DFT results

At the hybrid DFT (HSE06) level, the fluorine–aluminum complex (F$_{\mathrm{O}}$–Al$_{\mathrm{Ge}}$) in α-quartz germanium dioxide (remark: Al_Ge–F_O(-2) is lower with its parts further apart) shows an association energy (> 0 is attractive) for (Al$_{\mathrm{Ge}}$–F$_{\mathrm{O}}$) (q = -2) from Al$_{\mathrm{Ge}}$ (q = -1) + F$_{\mathrm{O}}$ (q = -1) of -0.89 eV. At the r2SCAN with HSE06 band edges level, a copper antisite on the aluminum site in 2H delafossite copper aluminum oxide (under the most favorable growth conditions for the defect) (remark: further charges may be stable) shows a midgap formation energy of 0.24 eV. According to r2SCAN with HSE06 band edges, an interstitial hydrogen atom in AuFO (No. 148) has a (0/+) charge transition level above the VBM of 1.75 eV and a (0/+) charge transition level below the CBM of 1.48 eV. According to r2SCAN with HSE06 band edges, a substitutional praseodymium impurity at the zinc site in ordered ZnSn$_{0.5}$Si$_{0.5}$N$_2$ (No. 31) (remark: 4f levels left out) has a (0/+) charge transition level above the VBM of 2.52 eV and a (0/+) charge transition level below the CBM of 0.03 eV.